{"compound": "cubic K2S6TaZr", "space_group": "#225", "method": "DFT (LDA)", "formation enthalpy [eV per atom]": -1.25}
{"compound": "CrIrTe", "space_group": "Cmcm", "method": "r2SCAN+D3(BJ)", "formation enthalpy [eV per atom]": -0.17}